Crystal  Symmetry  Case  Theory  Remark  Result
Ga1 In1 O1 Se2  Cc, monoclinic  -  optB88-vdW  doubtful: it includes the strain energy of another functional's geometry  formation energy -0.8 eV atom⁻¹
Y4MnFeZn2C2  I4/mmm  -  hybrid DFT (HSE06)  doubtful  cell volume per atom 20 Å³/atom
As4 Ge4 Nb1 Ta1 Ti2  I4mm, tetragonal  -  HSEsol  -  cell volume per atom 16 Å³/atom
rubidium thallium indium telluride (Rb2TlInTe2)  Pm, monoclinic  -  GAM  -  CBM effective mass 1.05 m₀
magnesium molybdenum oxide (MgMoO4)  Cmcm, orthorhombic  -  optPBE-vdW  doubtful  CBM effective mass 3.35 m₀
As2 Br1 Cl1 Sr4  P2/m, monoclinic  biaxial ε_∥ = +2%, (100) plane  r²SCAN+D4  -  mean electronic dielectric constant ε_∞ 5.022; long-wavelength refractive index n_∞ averaged over polarisation directions 2.241
magnesium lanthanum niobium oxide (Mg2LaNbO6)  I4/m, tetragonal  -  DFT (PBEsol)  without LO-TO splitting  highest-frequency Γ mode without LO–TO splitting 862 cm-1
Na2LiRhH6  P-3m1  -  DFT (PBEsol)  -  bulk modulus 20 GPa
intermetallic IrRhZnGa  F-43m, cubic  -  TM  -  average DOS within approximately ±0.2 eV of the Fermi level 0.248 states/eV per atom; ⟨v_F⟩ 8.986 10⁵ m/s
intermetallic ScFe  Pm-3m, cubic  -  PET-OMat-S (machine-learned potential)  without LO-TO splitting  highest-frequency Γ mode without LO–TO splitting 240 cm-1
Hg1 Se1 Sn4 Te4  I4mm, tetragonal  constrained to the PbSn4SeTe4 lattice  DFT (r2SCAN)  -  ⟨d_NN⟩ 3.004 angstrom; avg. NN distance at the Hg site (6 neighbors) 3.215 angstrom
intermetallic HfTiZnIn  P4mm, tetragonal  -  PET-OMAD-S (machine-learned potential)  -  formation energy -0.2 eV atom⁻¹